compound	system	theory	remark	result
(Ca, Ta)-codoped w-GaN with Ca on 8.33% and Ta on 4.17% of cation sites	stress-free, one quasi-random Ga42Ca4Ta2N48 cell, single domain	DFT-PBEsol	not checked against measurements	elastic constant C11 291 GPa; elastic constant C12 123 GPa; elastic constant C13 104 GPa; elastic constant C33 296 GPa; elastic constant C44 77 GPa
polar orthorhombic (Pca21) HfO2 with Ca on 6.25% of the cation sites and compensating vacancies on 3.12% of the O sites	(001) film at +2% biaxial strain, one quasi-random Hf30Ca2O62 cell, single domain, axis 1 the long one and 3 along the polarization as counted from fluorite	r2SCAN+rVV10	not checked against measurements	elastic constant C11 259 GPa; elastic constant C22 351 GPa; elastic constant C33 348 GPa; elastic constant C23 106 GPa; elastic constant C13 76 GPa; elastic constant C12 79 GPa
aluminum-doped ZrO<sub>2</sub> in the polar Pca2_1 phase, Al on 18.8% of cation sites with compensating V_O on 4.69% of O sites	stress-free, one quasi-random Zr26Al6O61 cell, single domain, axis 1 the long one and 3 along the polarization as counted from fluorite	DFT-HSE06	not checked against measurements; the polar phase is strongly distorted	elastic constant C11 246 GPa; elastic constant C22 331 GPa; elastic constant C33 365 GPa; elastic constant C23 135 GPa; elastic constant C13 78 GPa; elastic constant C12 133 GPa
scandium-doped HfO<sub>2</sub> in the polar Pca2_1 phase, Sc on 18.8% of cation sites with compensating V_O on 4.69% of O sites	stress-free, one quasi-random Hf26Sc6O61 cell, single domain, axis 1 the long one and 3 along the polarization as counted from fluorite	DFT (LDA)	not checked against measurements; the polar phase is strongly distorted; a more distorted form of the stress-free polar phase is lower	elastic constant C11 296 GPa; elastic constant C22 417 GPa; elastic constant C33 424 GPa; elastic constant C23 134 GPa; elastic constant C13 92 GPa; elastic constant C12 124 GPa
(Na, Y)-codoped w-ZnO with Na on 8.33% and Y on 8.33% of cation sites	stress-free, one quasi-random Zn40Na4Y4O48 cell, single domain	DFT-r2SCAN	not checked against measurements	elastic constant C11 176 GPa; elastic constant C12 111 GPa; elastic constant C13 99 GPa; elastic constant C33 157 GPa; elastic constant C44 34 GPa
calcium-doped Hf<sub>0.5</sub>Zr<sub>0.5</sub>O<sub>2</sub> in the polar Pca2_1 phase, Ca on 6.25% of cation sites with compensating V_O on 3.12% of O sites	(111) film at -2% biaxial strain, one quasi-random Hf15Zr15Ca2O62 cell, single domain, axis 1 the long one and 3 along the polarization as counted from fluorite	DFT (LDA)	not checked against measurements	elastic constant C11 404 GPa; elastic constant C22 383 GPa; elastic constant C33 379 GPa; elastic constant C23 137 GPa; elastic constant C13 155 GPa; elastic constant C12 186 GPa
wurtzite-type Al<sub>0.67</sub>Sc<sub>0.33</sub>N containing Ti at 12.5% of cation sites and charge-balancing cation vacancies at 4.17% of cation sites	stress-free, one quasi-random Al24Sc16Ti6N48 cell, single domain	DFT-HSE06	not checked against measurements	elastic constant C11 281 GPa; elastic constant C12 155 GPa; elastic constant C13 134 GPa; elastic constant C33 141 GPa; elastic constant C44 115 GPa
wurtzite AlN with La on 25% of the cation sites, with the dopants confined to every second basal plane	stress-free, Al36La12N48 cell, single domain	DFT-HSE06	not checked against measurements	elastic constant C11 235 GPa; elastic constant C12 109 GPa; elastic constant C13 94 GPa; elastic constant C33 274 GPa; elastic constant C44 34 GPa
strontium-doped ZrO<sub>2</sub> in the polar Pca2_1 phase, Sr on 3.12% of cation sites with compensating V_O on 1.56% of O sites	(111) film at -2% biaxial strain, one quasi-random Zr31SrO63 cell, single domain, axis 1 the long one and 3 along the polarization as counted from fluorite	DFT (LDA)	not checked against measurements	elastic constant C11 414 GPa; elastic constant C22 371 GPa; elastic constant C33 341 GPa; elastic constant C23 122 GPa; elastic constant C13 140 GPa; elastic constant C12 179 GPa
wurtzite AlN with Sc on 25% of the cation sites, with the dopants filling whole columns along c	stress-free, Al36Sc12N48 cell, single domain	DFT-r2SCAN	-	elastic constant C11 331 GPa; elastic constant C12 148 GPa; elastic constant C13 124 GPa; elastic constant C33 263 GPa; elastic constant C44 107 GPa
calcium-doped HfO<sub>2</sub> in the polar Pca2_1 phase, Ca on 3.12% of cation sites with compensating V_O on 1.56% of O sites	(111) film at +1% biaxial strain, one quasi-random Hf31CaO63 cell, single domain, axis 1 the long one and 3 along the polarization as counted from fluorite	r2SCAN+rVV10	not checked against measurements	elastic constant C11 360 GPa; elastic constant C22 392 GPa; elastic constant C33 392 GPa; elastic constant C23 125 GPa; elastic constant C13 106 GPa; elastic constant C12 137 GPa
wurtzite GaN with Y on 16.7% of the cation sites	(0001) film at -3% biaxial strain, one quasi-random Ga40Y8N48 cell, single domain	DFT (LDA)	not checked against measurements	elastic constant C11 317 GPa; elastic constant C12 165 GPa; elastic constant C13 131 GPa; elastic constant C33 346 GPa; elastic constant C44 61 GPa
ZrO<sub>2</sub>:(Al,Ta) in the polar Pca2₁ phase, on 6.25% and 6.25% of cation sites respectively	(001) film at 0% biaxial strain, one quasi-random Zr28Al2Ta2O64 cell, single domain, axis 1 the long one and 3 along the polarization as counted from fluorite	DFT (LDA)	not checked against measurements	elastic constant C11 369 GPa; elastic constant C22 386 GPa; elastic constant C33 382 GPa; elastic constant C23 134 GPa; elastic constant C13 118 GPa; elastic constant C12 147 GPa
Pca2₁ HfO<sub>2</sub> with 6.25% Si on the cation sites	(001) film at -1% biaxial strain, one quasi-random Hf30Si2O64 cell, single domain, axis 1 the long one and 3 along the polarization as counted from fluorite	DFT-r2SCAN	not checked against measurements	elastic constant C11 319 GPa; elastic constant C22 395 GPa; elastic constant C33 402 GPa; elastic constant C23 139 GPa; elastic constant C13 84 GPa; elastic constant C12 137 GPa
indium-doped HfO<sub>2</sub> in the polar Pca2_1 phase, In on 6.25% of cation sites with compensating V_O on 1.56% of O sites	(001) film at +2% biaxial strain, one quasi-random Hf30In2O63 cell, single domain, axis 1 the long one and 3 along the polarization as counted from fluorite	DFT (LDA)	not checked against measurements	elastic constant C11 318 GPa; elastic constant C22 380 GPa; elastic constant C33 366 GPa; elastic constant C23 121 GPa; elastic constant C13 102 GPa; elastic constant C12 111 GPa
Hf<sub>0.5</sub>Zr<sub>0.5</sub>O<sub>2</sub>:(Al,W) in the polar Pca2₁ phase, on 6.25% and 3.12% of cation sites respectively	stress-free, one quasi-random Zr15Hf14Al2WO64 cell, single domain, axis 1 the long one and 3 along the polarization as counted from fluorite	DFT-r2SCAN	not checked against measurements	elastic constant C11 261 GPa; elastic constant C22 376 GPa; elastic constant C33 375 GPa; elastic constant C23 123 GPa; elastic constant C13 68 GPa; elastic constant C12 102 GPa